{"formula": "Al1 As3 Ga3 N1", "sg": "Cm, no. 8", "xc": "AM05", "computed E_gap [eV]": 0.00}